Simulation summary

Calculations on MgSnPb3Se3Te2 in #8 with SevenNet-0 (machine-learned potential) (remark: doubtful: the cell and its end members may not have kept one structure) yield a ΔE_mix vs. Cm MgPb4Se3Te2 and Cm MgSn4Se3Te2 of -0.591 meV atom⁻¹.